PBE0 run on Al1 As3 Ga1 In1 (space group Pmm2, no. 25), +1.5% strain along [001], no Poisson relaxation finished: calculated direct band gap = 1.872 eV